Computed values

crystal	system	functional	remark	transition level above valence band of Ge (0/-1) [eV]	transition level below conduction band of Ge (0/-1) [eV]	transition level above valence band of amorphous GeO2 (0/-1) [eV]	transition level below conduction band of amorphous GeO2 (0/-1) [eV]	transition level above valence band of Ge (0/-2) [eV]	transition level below conduction band of Ge (0/-2) [eV]
O vacancy close to the Ge(001)/GeO2 interface	2-coordinated site (all Ge) in amorphous GeO2, 0.1 Å away from interface 2	DFT-HSE06	one site in one model; one charge is only metastable; this method missed its lab check	1.91	-1.24	5.08	0.11	1.27	-0.61